Relaxed structures from a DFT study of Cu on In's site at the In core of the perfect 60° dislocation in InP (F-43m)

They can include metastable forms and reference structures, such as a clean host or a free molecule. Learned potentials proposed many of the starting structures, and made any amorphous part.

The defect in the dipole's cell (CuIn287P288), relaxed in r2SCAN:
576
Lattice="19.6787 -20.5315 -0.9592 23.5939 20.5315 0.4259 0 0 16.707" pbc="T T T"
P 23.933 -3.845 -0.065
In 19.055 -2.969 -0.068
In 26.342 -2.981 -0.057
P 16.713 -3.872 0.041
P 21.711 -7.253 0.125
P 29.081 -7.195 0.135
In 24.117 -6.404 0.091
P 31.545 -3.586 0.084
P 21.502 -17.534 0.222
In 23.964 -16.656 0.211
P 24.131 -14.089 0.228
In 26.579 -13.258 0.231
P 26.638 -10.672 0.192
In 21.777 -9.812 0.203
In 29.073 -9.806 0.216
In 16.91 -6.408 0.21
In 31.503 -6.232 0.189
P 11.415 -0.62 0.236
In 16.799 -16.676 0.281
P 16.944 -14.122 0.346
In 19.341 -13.236 0.269
P 19.377 -10.681 0.266
In 14.627 -9.831 0.404
P 14.553 -7.304 0.415
In 34.127 -2.887 0.42
P 12.25 -10.694 0.542
In 12.059 -3.073 0.46
In 9.823 -6.605 0.648
P 42.101 -0.463 0.603
In 37.336 0.458 0.667
P 7.407 -7.319 0.773
P 9.799 -4.118 0.808
P 34.816 -0.38 0.755
P 37.989 2.957 0.78
In 5.346 -2.93 0.939
In 33.469 4.107 0.917
In 35.864 7.325 0.894
P 33.449 6.606 1.004
P 6.021 -0.443 1.148
In 1.289 0.467 1.118
P 31.209 3.068 1.075
In 31.011 10.697 1.112
In 8.558 0.389 1.168
P 9.206 2.902 1.197
In 28.664 7.354 1.176
P 28.618 9.879 1.213
In 11.793 3.607 1.278
P 11.771 6.254 1.255
P 26.319 6.414 1.306
In 14.188 7.206 1.318
P 14.207 9.823 1.254
P 21.485 9.813 1.344
In 16.641 10.674 1.325
In 23.884 10.691 1.31
P 16.718 13.261 1.33
In 26.341 14.149 1.306
P 16.861 2.958 1.442
In 26.483 3.864 1.373
P 19.118 6.392 1.381
In 21.524 7.25 1.37
P 23.946 13.25 1.351
In 19.165 14.094 1.372
P 19.383 16.659 1.445
P 26.533 16.7 1.402
In 21.842 17.544 1.449
P 14.923 -0.55 1.466
P 24.128 2.965 1.473
In 19.27 3.825 1.471
In 17.267 0.407 1.631
P 22.161 -0.461 1.718
P 29.458 -0.343 1.739
In 24.525 0.428 1.697
Cu 31.188 1.003 1.863
P 20.283 -3.845 2.042
In 22.666 -2.986 1.999
P 27.686 -3.79 2.059
In 15.501 -2.998 2.112
In 30.112 -2.823 2.095
P 25.375 -7.24 2.19
In 20.489 -6.395 2.207
In 27.796 -6.367 2.203
In 20.343 -16.657 2.314
In 22.936 -13.229 2.317
P 22.989 -10.663 2.293
P 30.274 -10.726 2.317
In 25.411 -9.814 2.273
P 18.11 -7.269 2.299
P 32.726 -7.17 2.295
P 17.917 -17.568 2.364
P 20.517 -14.099 2.352
In 15.803 -13.223 2.443
In 18.19 -9.815 2.358
P 15.807 -10.686 2.481
In 13.36 -6.467 2.517
In 35.191 -6.381 2.454
P 13.219 -3.947 2.527
P 35.361 -3.795 2.506
In 11.048 -9.896 2.645
In 37.878 -3.001 2.576
P 11.014 -7.39 2.719
P 38.496 -0.481 2.711
In 40.968 0.438 2.691
In 33.755 0.797 2.784
In 6.28 -6.437 2.881
In 8.767 -3.17 2.925
In 36.959 3.935 2.876
P 6.365 -3.902 3.008
P 34.563 3.191 2.991
P 37.01 6.459 2.971
In 30.004 4.007 3.132
In 32.244 7.392 3.102
P 2.421 -0.426 3.201
In 4.897 0.466 3.232
P 29.874 6.527 3.235
P 32.217 9.902 3.183
P 9.515 -0.728 3.287
P 5.468 2.995 3.256
In 7.982 3.798 3.281
P 8.099 6.383 3.284
In 10.566 7.185 3.331
In 13.002 10.739 3.327
In 27.448 10.72 3.318
In 13.554 0.26 3.428
P 13.137 2.843 3.389
P 27.705 2.989 3.448
P 15.452 6.37 3.423
In 25.122 7.278 3.394
P 17.859 9.813 3.419
P 25.068 9.829 3.392
In 20.28 10.666 3.433
P 27.478 13.26 3.381
In 22.775 14.111 3.448
In 15.556 3.782 3.499
In 22.909 3.839 3.546
P 22.741 6.395 3.461
In 17.875 7.234 3.46
P 20.357 13.234 3.457
P 22.996 16.67 3.528
In 25.419 17.588 3.502
P 20.525 2.971 3.579
In 28.054 0.439 3.72
P 18.55 -0.451 3.764
P 25.735 -0.486 3.829
In 20.926 0.428 3.776
P 23.934 -3.848 4.113
In 19.055 -2.968 4.11
In 26.348 -2.995 4.113
P 16.713 -3.872 4.219
P 31.57 -3.589 4.237
P 21.711 -7.253 4.302
P 29.085 -7.19 4.308
In 24.116 -6.406 4.266
P 21.502 -17.534 4.396
In 23.965 -16.655 4.386
P 24.132 -14.088 4.405
In 26.579 -13.255 4.408
In 19.342 -13.234 4.446
P 19.377 -10.679 4.443
P 26.639 -10.668 4.369
In 21.777 -9.812 4.379
In 29.074 -9.803 4.391
In 16.91 -6.409 4.387
In 31.512 -6.237 4.357
P 11.413 -0.621 4.417
In 16.801 -16.669 4.462
P 16.944 -14.117 4.523
In 31.36 0.762 4.478
In 14.625 -9.832 4.58
P 14.552 -7.305 4.592
In 12.056 -3.074 4.638
In 34.154 -2.908 4.592
P 12.245 -10.693 4.719
In 9.822 -6.609 4.826
P 42.097 -0.461 4.77
P 34.877 -0.367 4.806
In 37.425 0.459 4.799
P 7.407 -7.326 4.951
P 9.797 -4.121 4.985
P 37.985 2.971 4.966
In 33.438 4.121 5.05
In 5.346 -2.931 5.115
In 35.857 7.327 5.069
P 33.437 6.613 5.184
P 6.024 -0.444 5.324
In 8.56 0.389 5.345
In 1.288 0.467 5.291
P 31.129 3.173 5.263
In 28.68 7.325 5.344
In 31.013 10.69 5.29
P 9.207 2.901 5.374
P 11.772 6.254 5.432
P 14.206 9.824 5.431
P 28.625 9.856 5.388
In 11.794 3.607 5.455
In 26.483 3.874 5.501
P 26.322 6.419 5.477
In 14.188 7.207 5.496
In 21.523 7.25 5.545
P 21.485 9.813 5.52
In 16.641 10.674 5.501
In 23.884 10.689 5.487
P 23.947 13.248 5.528
P 16.718 13.262 5.503
In 19.165 14.093 5.549
In 26.341 14.15 5.481
P 14.921 -0.551 5.643
P 16.86 2.958 5.619
P 24.134 2.964 5.642
In 19.269 3.825 5.648
P 19.117 6.392 5.558
P 19.384 16.66 5.618
P 26.534 16.7 5.579
In 21.845 17.545 5.623
P 29.53 -0.385 5.819
In 17.265 0.407 5.808
P 22.18 -0.454 5.901
In 24.55 0.432 5.898
P 20.288 -3.841 6.218
P 27.694 -3.789 6.239
In 22.671 -2.981 6.175
In 15.5 -2.998 6.289
In 30.135 -2.882 6.252
P 25.379 -7.235 6.366
In 20.491 -6.392 6.384
In 27.802 -6.369 6.381
P 17.924 -17.567 6.538
In 20.349 -16.654 6.49
P 20.519 -14.096 6.529
In 22.938 -13.226 6.494
P 22.991 -10.66 6.469
P 30.274 -10.724 6.492
In 18.191 -9.813 6.535
In 25.414 -9.811 6.45
P 18.112 -7.267 6.476
P 32.725 -7.165 6.475
In 15.806 -13.22 6.622
In 35.192 -6.387 6.627
P 15.807 -10.684 6.658
In 13.359 -6.469 6.694
P 13.218 -3.948 6.704
P 35.375 -3.797 6.678
In 11.046 -9.9 6.825
In 37.892 -2.992 6.752
P 11.012 -7.393 6.896
P 38.506 -0.472 6.889
In 40.98 0.439 6.866
In 34.435 0.797 6.978
In 6.279 -6.437 7.057
In 8.766 -3.171 7.102
In 36.944 3.953 7.062
P 37.006 6.473 7.15
P 6.364 -3.903 7.185
P 34.5 3.264 7.184
In 32.245 7.382 7.295
P 2.424 -0.427 7.373
In 4.899 0.466 7.406
P 5.469 2.995 7.431
In 29.945 3.978 7.366
P 29.881 6.505 7.42
P 32.216 9.893 7.363
P 9.514 -0.728 7.465
In 7.983 3.798 7.457
P 8.1 6.384 7.46
In 10.566 7.186 7.507
In 13.002 10.741 7.504
In 27.448 10.719 7.484
In 13.553 0.26 7.607
P 13.138 2.844 7.566
P 27.654 3.012 7.617
P 15.452 6.37 7.601
P 22.741 6.397 7.636
In 17.876 7.235 7.637
In 25.123 7.274 7.569
P 17.859 9.814 7.595
P 25.07 9.826 7.568
In 20.281 10.665 7.61
P 20.358 13.233 7.633
P 27.478 13.259 7.555
In 22.776 14.111 7.625
In 15.556 3.783 7.676
In 22.913 3.842 7.714
P 22.996 16.67 7.703
In 25.42 17.587 7.679
P 20.529 2.972 7.753
P 18.549 -0.451 7.938
In 20.924 0.428 7.949
In 28.234 0.531 7.862
P 25.879 -0.44 7.977
P 23.95 -3.83 8.288
In 19.056 -2.967 8.286
In 26.362 -2.97 8.29
In 24.125 -6.393 8.442
P 16.713 -3.872 8.395
P 31.559 -3.583 8.43
P 26.64 -10.669 8.546
P 21.719 -7.244 8.478
P 29.086 -7.192 8.488
In 31.511 -6.235 8.541
P 21.508 -17.533 8.57
In 16.801 -16.669 8.632
In 23.968 -16.655 8.561
P 24.133 -14.087 8.581
In 26.581 -13.255 8.584
In 19.344 -13.232 8.622
P 19.381 -10.676 8.619
In 21.781 -9.805 8.556
In 29.076 -9.805 8.568
In 16.909 -6.408 8.564
P 11.412 -0.621 8.594
P 16.946 -14.116 8.7
In 14.624 -9.833 8.759
P 14.552 -7.306 8.768
In 12.057 -3.074 8.814
In 34.156 -2.916 8.753
P 12.244 -10.696 8.898
P 42.112 -0.463 8.942
In 9.822 -6.608 9.003
In 37.46 0.45 9.013
P 7.407 -7.324 9.127
P 34.921 -0.408 9.085
P 37.983 2.971 9.134
P 9.798 -4.12 9.162
In 5.344 -2.93 9.292
In 35.858 7.323 9.26
In 33.425 4.094 9.365
P 33.441 6.594 9.369
P 6.019 -0.443 9.502
In 8.558 0.388 9.522
In 1.298 0.468 9.465
P 31.093 3.182 9.472
In 28.672 7.341 9.512
In 31.013 10.692 9.467
P 9.206 2.901 9.551
In 11.793 3.608 9.632
P 11.771 6.255 9.608
P 14.206 9.826 9.609
P 28.622 9.868 9.559
In 26.462 3.871 9.711
P 19.119 6.393 9.735
P 26.321 6.417 9.654
In 14.188 7.208 9.673
In 21.526 7.25 9.724
P 21.486 9.814 9.698
In 16.641 10.675 9.678
In 23.886 10.689 9.664
P 23.945 13.248 9.706
P 16.718 13.263 9.679
In 19.165 14.093 9.724
In 26.341 14.147 9.658
P 14.923 -0.549 9.819
P 16.865 2.959 9.796
P 24.12 2.957 9.815
In 19.275 3.826 9.824
P 19.388 16.659 9.793
P 26.532 16.699 9.757
In 21.848 17.545 9.8
In 17.268 0.408 9.984
In 24.578 0.426 10.023
P 22.2 -0.453 10.058
P 29.339 -0.42 10.06
P 20.289 -3.839 10.393
P 27.685 -3.801 10.417
In 22.673 -2.981 10.35
P 25.375 -7.239 10.544
In 15.501 -2.997 10.465
In 30.125 -2.895 10.466
In 31.4 0.881 10.477
P 22.99 -10.661 10.645
In 25.413 -9.813 10.626
In 20.493 -6.39 10.56
In 27.798 -6.377 10.56
P 17.929 -17.565 10.707
In 20.351 -16.654 10.663
P 20.521 -14.096 10.704
In 22.939 -13.226 10.669
P 30.274 -10.725 10.67
In 18.193 -9.811 10.712
P 18.113 -7.265 10.651
P 32.724 -7.165 10.656
In 15.809 -13.219 10.801
P 15.81 -10.683 10.835
In 35.192 -6.386 10.806
In 13.361 -6.467 10.871
P 13.22 -3.947 10.88
P 35.369 -3.8 10.853
In 37.889 -3.002 10.927
In 11.048 -9.895 11.004
In 41.003 0.439 11.04
P 11.014 -7.389 11.073
P 38.547 -0.492 11.074
In 6.279 -6.436 11.233
In 36.961 3.942 11.248
In 8.766 -3.169 11.278
In 34.022 0.716 11.256
P 37.016 6.465 11.33
P 6.364 -3.901 11.361
P 34.572 3.182 11.393
In 32.254 7.39 11.477
P 32.218 9.901 11.541
P 9.515 -0.727 11.641
P 2.415 -0.424 11.557
In 4.893 0.466 11.586
P 5.467 2.995 11.609
In 7.982 3.798 11.634
In 29.908 4.071 11.556
P 8.1 6.383 11.637
P 29.864 6.575 11.607
P 13.139 2.845 11.742
In 10.566 7.186 11.684
P 25.07 9.825 11.746
In 13.001 10.742 11.683
In 27.45 10.715 11.666
P 27.479 13.257 11.732
In 13.555 0.261 11.783
P 27.649 3.007 11.812
P 15.453 6.371 11.777
P 22.745 6.392 11.813
In 17.876 7.237 11.814
In 25.126 7.272 11.752
P 17.859 9.816 11.773
In 20.281 10.669 11.787
P 20.354 13.238 11.813
In 22.773 14.114 11.802
P 20.531 2.97 11.93
In 15.558 3.784 11.852
In 22.916 3.836 11.9
P 22.992 16.673 11.884
In 25.417 17.59 11.856
P 18.56 -0.449 12.11
In 20.94 0.427 12.116
In 28.075 0.492 12.114
P 25.76 -0.475 12.175
P 23.936 -3.844 12.465
In 19.057 -2.966 12.462
In 26.348 -2.99 12.47
In 24.118 -6.404 12.621
P 16.715 -3.871 12.571
P 31.571 -3.572 12.618
P 21.501 -17.533 12.749
In 23.963 -16.656 12.739
P 26.64 -10.669 12.722
In 21.779 -9.81 12.733
In 29.075 -9.804 12.746
P 21.712 -7.25 12.655
P 29.087 -7.191 12.666
In 16.91 -6.408 12.74
In 31.513 -6.228 12.721
In 16.816 -16.671 12.81
P 24.131 -14.088 12.758
In 26.58 -13.256 12.761
In 19.347 -13.233 12.799
P 19.38 -10.678 12.796
P 11.414 -0.621 12.768
P 16.952 -14.118 12.876
In 14.624 -9.834 12.936
P 14.553 -7.305 12.945
In 34.185 -2.897 12.946
In 12.057 -3.073 12.991
P 12.246 -10.699 13.074
P 42.09 -0.456 13.142
In 9.822 -6.606 13.18
P 35.01 -0.427 13.249
In 37.462 0.443 13.171
P 7.407 -7.32 13.303
P 9.798 -4.118 13.339
P 38.016 2.959 13.309
In 35.855 7.318 13.434
In 5.345 -2.929 13.468
In 33.438 4.08 13.497
P 33.441 6.586 13.545
P 31.081 3.21 13.622
In 31.011 10.697 13.644
P 6.02 -0.442 13.678
In 8.559 0.39 13.698
In 1.282 0.468 13.652
P 9.206 2.902 13.727
In 28.666 7.345 13.725
P 28.62 9.872 13.748
In 11.793 3.608 13.808
P 11.772 6.255 13.785
P 26.319 6.414 13.84
In 14.188 7.208 13.849
P 14.206 9.825 13.786
In 23.885 10.689 13.84
In 26.341 14.15 13.832
In 26.479 3.867 13.917
P 19.119 6.391 13.91
In 21.526 7.248 13.899
P 21.486 9.813 13.873
In 16.64 10.678 13.856
P 23.946 13.248 13.881
P 16.714 13.267 13.862
In 19.162 14.098 13.905
P 26.533 16.701 13.932
P 14.926 -0.549 13.993
P 16.864 2.958 13.971
P 24.128 2.962 14.004
In 19.274 3.824 14
P 19.377 16.665 13.981
In 21.838 17.55 13.98
P 22.173 -0.458 14.248
P 29.302 -0.419 14.25
In 17.271 0.407 14.155
In 24.542 0.428 14.24
In 22.668 -2.984 14.529
In 31.394 0.868 14.535
P 20.285 -3.843 14.571
P 27.675 -3.804 14.596
In 15.502 -2.997 14.641
In 30.111 -2.884 14.637
P 25.371 -7.243 14.721
In 20.49 -6.393 14.737
In 27.793 -6.379 14.736
In 20.348 -16.657 14.845
In 22.937 -13.229 14.847
P 22.988 -10.664 14.823
P 30.274 -10.725 14.847
In 25.411 -9.817 14.804
P 18.111 -7.267 14.829
P 32.723 -7.165 14.834
P 17.925 -17.571 14.894
P 20.518 -14.099 14.883
In 18.192 -9.813 14.888
In 15.808 -13.223 14.974
P 15.809 -10.686 15.011
In 13.361 -6.467 15.047
In 35.189 -6.381 14.991
P 13.22 -3.947 15.056
P 35.362 -3.797 15.057
In 37.876 -2.986 15.115
In 11.048 -9.896 15.178
P 11.015 -7.389 15.249
In 40.957 0.438 15.242
P 38.487 -0.469 15.291
In 33.992 0.692 15.341
In 6.279 -6.433 15.41
In 36.958 3.932 15.402
P 6.365 -3.899 15.538
In 8.768 -3.168 15.455
P 34.578 3.161 15.535
P 37.017 6.457 15.501
In 32.248 7.393 15.645
P 2.418 -0.426 15.732
P 32.217 9.904 15.715
P 9.515 -0.725 15.818
In 4.894 0.466 15.762
P 5.466 2.995 15.786
In 7.981 3.798 15.811
In 29.97 4.016 15.794
P 8.099 6.383 15.814
P 29.875 6.536 15.795
In 27.444 10.728 15.845
P 13.138 2.844 15.919
In 10.566 7.185 15.861
In 25.121 7.275 15.931
P 17.859 9.814 15.949
P 25.068 9.827 15.923
In 13.001 10.742 15.859
P 27.477 13.266 15.91
In 13.558 0.261 15.958
P 27.681 2.99 16.003
In 15.558 3.782 16.028
P 15.453 6.37 15.953
P 22.74 6.395 15.991
In 17.876 7.235 15.99
In 20.281 10.666 15.963
P 20.357 13.235 15.987
In 22.775 14.113 15.978
In 25.417 17.587 16.032
P 20.527 2.971 16.109
In 22.912 3.839 16.08
P 22.993 16.672 16.058
P 18.545 -0.452 16.29
In 20.919 0.427 16.299
P 25.776 -0.463 16.362
In 28.12 0.471 16.367
